Simulation summary

1. mercury diiodide (HgI2), neutral I-site vacancy (V_I) (site 1 of 3) in a sheet, 24-atom cell: LDA (remark: doubtful) WF 4.5 eV
2. Fe5 Pd2 Pt5, (100) slab, about 12 Å thick (on the ordered crystal's own axes), with Ni for the outermost Fe: HSE WF 4.8 eV
3. C4 Ta2 Ti1 W1, (100) slab, about 9 Å thick, with Hf for the outermost Ti: GGA-PBEsol WF 3.6 eV
4. Al5 Cu2, (101) slab, about 8 Å thick, with Ni for the outermost Cu: HSE WF 4.2 eV
5. cubic Mo2 Nb1 W1 (No. 216), (110) face, 6.7 Å film: HSE WF 4.7 eV
6. cubic Al1 Au1 Sc1 Zn1 (No. 216), (110) face, 6.8 Å film: HSE WF 4.1 eV
7. Mo1 V6, (100) slab, about 9 Å thick ({332} on the underlying cubic axes), with Ta for the outermost V: r²SCAN WF 3.7 eV
8. tetragonal Ir1 Mg1 Zn1 (No. 107), (110) face, 4.4 Å film: HSE WF 3.9 eV